r2SCAN run on Si2Sb2Te5Se in #1 (remark: doubtful: it includes the strain energy of another functional's geometry) finished: mixing enthalpy with respect to R-3 SiSbTe3 and R-3 SiSbSe3 = 3.000 meV/atom